DFT results

When bulk non-polar orthorhombic (Pbcn) HfO2 is calculated with r2SCAN on r2SCAN+rVV10 geometries (remark: not checked against measurements), the energy relative to the bulk monoclinic (P21/c) phase is 92.7 meV per cation.
We ran r2SCAN on r2SCAN+rVV10 geometries on bulk polar orthorhombic (Pca21) Hf0.5Zr0.5O2 (remark: not checked against measurements) and found that its energy relative to the bulk monoclinic (P21/c) phase is 54.6 meV per cation.
When bulk non-polar orthorhombic (Pbcn) ZrO2 is calculated with LDA on r2SCAN+rVV10 geometries (remark: not checked against measurements; the Pbcn crystal isn't quite a minimum), the energy relative to the bulk monoclinic (P21/c) phase is 198.1 meV per cation.